First-principles data

SnInCu (space group P4mm), under 4 GPa; DFT-PBEsol; electronic density of states near the Fermi level (within about 0.2 eV): 0.395 states/eV per atom